Computed values

At the RPBE level, epsilon1-Cu3Ge (space group Pmmn) (axes labelled so that a is shorter than b) (remark: not checked against measurements) shows a ρλ along the a axis at constant λ of 9.06 ×10⁻¹⁶ Ω m², a ρ₀λ product along b (constant mean free path approximation) of 9.72 ×10⁻¹⁶ Ω m², a c-axis ρ₀λ figure of merit in the constant-mean-free-path approximation of 12.1 ×10⁻¹⁶ Ω m² and a (ρ₀λ)_avg, average over transport directions, constant mean free path of 10.1 ×10⁻¹⁶ Ω m².
At the rev-vdW-DF2 level, atomic C adsorbed on Rh(111) precovered with 4.0 C per nm² (1.01 nm² cell) shows a Bader net charge Q_ads of -0.36 e, a work function shift upon adsorption of 0.09 eV and a maximum harmonic vibrational wavenumber of the adsorbate of 557 cm^-1.
According to r2SCAN + Boltzmann transport, CuNiSb2 (space group P-3m1) (remark: this method missed its lab check) has a λ_a at 295 K, electron mean free path from (ρλ)_a/ρ_ph,a of 13.0 nm, an electron mean free path in the c direction at 295 K, as the ρλ product over the electron-phonon resistivity of 11.5 nm, a current-weighted electron mean free path along the a axis at 295 K of 14.0 nm and a current-weighted electron mean free path along the c axis at 295 K of 12.9 nm.
At the DFT-HSE06 level, Cr on Zn's site in ZnInGaO4 (space group R3m) (remark: a further charge may be stable; this method missed its lab check) shows a lowest stable charge state of 0.00 e.